DFT results

| Compound | Symmetry | Case | Theory | Remark | Result |
|---|---|---|---|---|---|
| Tl$_4$Ho$_5$ | P6$_3$/mcm, No. 193 | - | DFT (r2SCAN) | 4f moments left out; the magnetic order is undecided | site magnetic moment (max.) 0.07 μ_B; μ_0M_s 0.02 T; abs((N_↑ − N_↓)/(N_↑ + N_↓)) at E$_F$ 15 %; E(lowest non-FM order) − E(FM) 1 meV per magnetic atom |
| Ga$_2$Ni$_6$Ho$_3$(3 1 0) | Im$\bar{3}$m, No. 229 | spin-restricted | DFT (r2SCAN) | - | surface formation energy 1.73 J/m2 |
| Ni$_9$Co$_3$P$_4$ | P1, No. 1 | - | DFT (r2SCAN) | - | G 66 GPa; Young modulus 178 GPa |
| Zn$_3$Ba$_2$Ge$_5$ | Ibam, No. 72 | - | DFT (r2SCAN) | - | formation energy -0.38 eV atom⁻¹ |
| Cs2AuZn | R3m | - | rev-vdW-DF2 | - | formation energy -0.19 eV atom⁻¹ |
| strontium thiocyanate | C2/c, No. 15 | - | DFT (r2SCAN) | - | high-frequency dielectric constant ε$_∞$ (r2SCAN) 3.24 |
| AuCsTe | Pmma, No. 51 | - | r2SCAN+rVV10 | - | G 7 GPa; Young modulus 19 GPa |
| scheelite-type BaWO4 | I41/a | - | r2SCAN+rVV10 | - | self-trapped hole level depth 2.02 eV; E$_{ST}$ (hole) 0.623 eV |
| MnP-type FeAs | Pnma | (001) surface | DFT (r2SCAN) | - | work function φ 5.09 eV |
| Cr$_3$Fe$_3$Li$_4$Sb$_2$O$_{16}$(1 1 0) | Cm, No. 8 | - | DFT (r2SCAN) | - | surface formation energy 0.95 J/m2 |
| BaTlNaO$_3$ | Cc, No. 9 | - | hybrid DFT (HSE06) | - | calculated minimum vertical gap between the valence and conduction bands 2.41 eV; calculated E$_g$ (with SOC) 2.41 eV |
| α-bismuth tetratitanate | - | - | a search for surface states (r2SCAN) | - | calculated total extent of surface states into the band gap 0.10 eV; calculated extent of occupied surface states into the band gap 0.10 eV; calculated extension of empty surface states into the gap from the conduction band edge 0.00 eV |